Simulation summary

1. α-cristobalite SiO2(101) with 4.9 single silanols per nm², band of the Si-O stretch of O bonded to Hf and Si (mixed with the Hf-O stretch of O bonded to Hf and Si; one mode per cell) at the reacting site after the step O-HfCl3* + H2S → O-HfCl2(SH)* + HCl (earlier: HfCl4 binds at O-H and loses Cl as HCl), 1.6 nm² cell: r²SCAN+rVV10 (remark: such values missed their lab check in r2SCAN+rVV10; the product may have lower forms) harmonic wavenumber 1030 cm^-1, harmonic freq. (deuterated, H → D) 1032 cm^-1